Compound; Symmetry; Functional; Imaginary part of the interband dielectric function at 3 eV; Imaginary part of the interband dielectric function at 5 eV
CaSc5Ga6; C2/m; r²SCAN; 15; 8.7